Computed values

A silver-on-titanium substitution in antiferrodistortive strontium titanium oxide (charge -2, spin 1/2, about Ci symmetry, nucleus: O with 1 Ti at 1.80 Å, 1 Ag at 2.15 Å and 3 Sr at 2.53 to 2.98 Å, 2.15 Å from the atom with the most spin, mean of 2 alike) was studied in DFT-HSE06 (remark: some of the distortion may be the host's own), where its ¹⁷O A-tensor eigenvalue of smallest magnitude equals -33.7 MHz, its oxygen-17 hyperfine interaction tensor eigenvalue with the middle absolute value equals -33.8 MHz, its principal component of A(¹⁷O) with the largest absolute value equals -66.6 MHz and its core spin-polarisation contribution to A_iso(¹⁷O) equals 8.92 MHz.
The nitrogen–tantalum complex (N_O–Ta_Hf) in ordered Hf0.5Zr0.5O2 (Pc, monoclinic) (polar orthorhombic phase, Hf and Zr in alternate (001) planes, charge -1, spin 1/2, on the O site with 2 Hf and 2 Zr at a mean 2.19 Å, about C1 symmetry, nucleus: O with 1 Hf at 2.01 Å, 1 Ta at 2.14 Å and 1 Zr at 2.15 Å, 2.14 Å from the atom with the most spin) was studied in DFT-HSE06, where its ¹⁷O A-tensor eigenvalue of smallest magnitude equals 2.92 MHz, its oxygen-17 hyperfine interaction tensor eigenvalue with the middle absolute value equals 4.26 MHz, its principal component of A(¹⁷O) with the largest absolute value equals -5.87 MHz and its core spin-polarisation contribution to A_iso(¹⁷O) equals 1.04 MHz.